a (10-12)-oriented trigonal Sc2YN3 surface [P-3m1] was studied in r2SCAN, where its specific surface energy equals 1.19 J/m². Within r2SCAN+U, a (010)-oriented monoclinic FeMnF5 surface [C2/c] is found to have a specific surface energy of 0.55 J/m². Within r2SCAN+rVV10, a (010) slab of sinhalite (AlMgBO4) is found to have a specific surface energy of 1.71 J/m². Within r2SCAN, a (11-20)-oriented rhombohedral NiAgO3 surface [R-3] (remark: perhaps lowered by a distortion) is found to have a specific surface energy of 0.88 J/m². Within r2SCAN, a (012)-oriented orthorhombic Al4CoY surface [Pmma] (no spin) is found to have a specific surface energy of 1.50 J/m². Within r2SCAN+U, a (11-23)-oriented rhombohedral FeF3 surface is found to have a specific surface energy of 0.78 J/m². a (010)-oriented monoclinic Mo2AgAsS3 surface [Pm] was studied in r2SCAN+rVV10, where its specific surface energy equals 1.35 J/m². a (11-1)-oriented monoclinic SiB5C surface [Cm] was studied in r2SCAN (remark: may be polar), where its specific surface energy equals 2.76 J/m². a (001)-oriented tetragonal YSbSe surface [P4/nmm] was studied in r2SCAN+D4, where its specific surface energy equals 0.71 J/m². The (011) surface of KFeO2 [Fdd2] was studied in r2SCAN, where its specific surface energy equals 0.61 J/m². Within r2SCAN, the (100) surface of LiScCo2Pd2Sn2 [P4mm] is found to have a specific surface energy of 1.27 J/m². a (101)-oriented γ-SeO2 surface was studied in r2SCAN+rVV10 (remark: perhaps lowered by a distortion), where its specific surface energy equals 0.63 J/m². The (001) surface of BaSrCa2Si2 [Pmn21] was studied in r2SCAN, where its specific surface energy equals 0.65 J/m². Within r2SCAN, a (10-10)-oriented rhombohedral Ga4Ni3V12N4S surface [R3] (no spin) is found to have a specific surface energy of 2.40 J/m². a (001)-oriented monoclinic Al22Mg7O40 surface [Cm] was studied in r2SCAN (remark: may be polar), where its specific surface energy equals 2.85 J/m². a (201)-oriented monoclinic Ti3Hf2C4 surface [C2/m] was studied in r2SCAN, where its specific surface energy equals 2.51 J/m².